DFT results

We ran r2SCAN+U on wolframite-type manganese(II) molybdate (#13) and found that its mass density is 5.20 g/cm³ and its decomposition energy (negative if stable) is -78 meV/atom. Experiment gives MnMoO4 (α, C2/m) a density of 4.178 g/cm³ (from lattice constants).
We ran r2SCAN on orthorhombic TaW₂B (#59) and found that its mass density is 17.11 g/cm³, its decomposition energy (negative if stable) is 19 meV/atom, its E_coh is 7.96 eV atom⁻¹ and its total density of states (TDOS) at EF is 0.25 per eV per atom.